compound; symmetry; theory; energy separation ΔE to the next valence band [eV]
O2SY2; Immm; DFT-r2SCAN; 1.14
La2OSe2; Ibam; DFT-r2SCAN; 0.01
(C2H5N4)(NO3); Cc; r2SCAN+rVV10; 0.00
AgCl3KRb; P21/m; r2SCAN+rVV10; 0.03
AsCaSbSrZn; Cmc21; r2SCAN+rVV10; 0.01
C2Na2O6Pb; R-3; DFT-r2SCAN; 0.18
AgBaInSe3; P21/m; r2SCAN+rVV10; 0.31
Ca2S6TaTl3; C2/m; r2SCAN+rVV10; 1.12
CaO7U2; R-3m; DFT-r2SCAN; 0.14
Cs3O5Re; Cmcm; DFT-r2SCAN; 0.00
Bi3NbO7; C2221; DFT-r2SCAN; 0.00
BeNa2O4Si; P21/c; DFT-r2SCAN; 0.00
AgBaS3Sc; Cmcm; DFT-r2SCAN; 0.05
Ca2H6LiMn; Fm-3m; DFT-r2SCAN; 0.00
C10H14GeN6O4; C2/c; r2SCAN+rVV10; 0.00
Al2As2Fr2O7; Imm2; DFT-r2SCAN; 0.39
Ag3O8P2Rh; C2/m; DFT-r2SCAN; 0.42
Br2Ca2S; R-3m; r2SCAN+rVV10; 0.03
Ca8N4S; F-43m; DFT-r2SCAN; 1.23
Li4InBr5; P3m1; r2SCAN+rVV10; 0.60
Ac2Cs3NdTe6; C2/m; r2SCAN+rVV10; 0.00
CaCu6La4S10; P-1; DFT-r2SCAN; 0.02
scheelite-type NaTcO4; I41/a; DFT-r2SCAN; 0.00
O7Sr2V2; P-1; DFT-r2SCAN; 0.09
BeP2; P21/c; DFT-r2SCAN; 0.00
CsFO7P2Si; P21; DFT-r2SCAN; 0.00
C13H19ClGeN2; P-1; r2SCAN+rVV10; 0.06
O6Pt3Zn; Cmmm; DFT-r2SCAN; 1.19
Cl2Zn; P42/nmc; r2SCAN+rVV10; 0.00
BaNbO6SrY; F-43m; DFT-r2SCAN; 0.00
C4H6O6; P21; r2SCAN+rVV10; 0.15
Ag2PRbSSe3; Cm; r2SCAN+rVV10; 0.76